Compound  Case  Functional  Remark  Result
Co(CO) on Co/Si-terminated CoSi(100) in the presence of preadsorbed silicon (12.8 × 10¹⁴ atoms/cm²)  1.17 nm² of surface per periodic cell  RPBE//rev-vdW-DF2  the same calculation in rev-vdW-DF2 missed its lab check on clean surfaces  formation energy relative to Co(s), CH₄(g), H₂O(g) and H₂(g) 1.09 eV; adsorption energy relative to that on the clean surface (positive = destabilized) -0.87 eV
Ta(HF)(NH)F* on the N-terminated ε-TaN(101̄1) surface  -  RPBE//rev-vdW-DF2  the same calculation in rev-vdW-DF2 missed its lab check  formation energy relative to Ta(s), HF(g), NH₃(g) and H₂(g) -2.69 eV
adsorbed AlCl₄ on Al/Rh-terminated RhAl(110)  -  rev-vdW-DF2  this method missed its lab check; some starts fell apart, so it may be short-lived  formation energy referenced to solid Al and gas-phase HCl and H₂ -5.80 eV
adsorbed CH₃CCHCCH₂ on Al/Ni-terminated NiAl(110)  -  r2SCAN+rVV10//rev-vdW-DF2  the same calculation in rev-vdW-DF2 missed its lab check  formation energy relative to CH₄(g) and H₂(g) 5.79 eV